Simulation summary

## Li interstitial in a-HfAl2O5, charge +1, mean over cells
r2SCAN results
remark: a learned potential made the glass
Bader charge on the lithium (Li) atom at the migration transition state: 0.89 e
M_tot at the migration TS: 0.0 μ_B
nearest-neighbor distance of Li at the transition state of migration: 1.80 Å
elastic strain energy of the glass network at the migration transition state: 1.48 eV